DFT results

Formula & System & Method & d(Mo–H) for the bond broken by the reaction [Å] & Mayer bond order (MBO) of the Mo–H bond cleaved during the reaction & d(Al–C) for the bond broken by the reaction [Å] & Mayer bond order (MBO) of the Al–C bond cleaved during the reaction & d(Mo–C) for the bond formed by the reaction [Å] & Mo–C Mayer BO (bond made in the reaction) \\
\hline
reactant complex of the gas-phase ligand exchange MoH2(EtCp)2 + Al(CH3)3 → MoH(EtCp)2(CH3) + AlH(CH3)2 & spin multiplicity 1 & ωB97X-D3(BJ) & 1.70 & 0.65 & 1.98 & 1.06 & 3.95 & 0.00 \\